When a crystalline V3W gate on a-ZrO2, interfacial oxygen 7 nm⁻² is calculated with r2SCAN with HSE06 band edges (remark: a learned potential made the glass; doubtful), the barrier height ΦBp is 3.948 eV.

We ran r2SCAN with HSE06 band edges on NiW on amorphous SiO2 (remark: a learned potential made the glass; doubtful) and found that its barrier height ΦBp is 4.937 eV.

When a crystalline Pd3Mo gate on a-HfO2 is calculated with r2SCAN with HSE06 band edges (remark: a learned potential made the glass; doubtful), the barrier height ΦBp is 3.393 eV.

We ran r2SCAN with HSE06 band edges on a largely disordered CdPt gate on a-ZrO2, interfacial oxygen 4.5 nm⁻² (remark: a learned potential made the glass; doubtful) and found that its barrier height ΦBp is 2.56 eV.